o-hafnium oxide (Pca21), Ti–F complex (Ti_Hf–F_O), charge 0, spin 1/2, on the O site with 3 Hf at a mean 2.10 Å, about C1 symmetry, nucleus: Hf with 7 O at 2.04 to 2.23 Å, 3.33 Å from the atom with the most spin | r2SCAN on HSE06 geometries (remark: hardly checked against measurements for such a metal; the electron may be partly the host's own; the isotropic part lacks core polarization) | isotropic ¹⁷⁷Hf hyperfine coupling a 11.1 MHz | axial ¹⁷⁷Hf hyperfine coupling b (A∥ = a + 2b) -0.25 MHz